[PBEsol+SOC] MnCu₄In [#216]: magnetic moment = 0.7 μB/atom
[GAM] TaMnRu₂ [#123]: magnetic moment = 1.0 μB/atom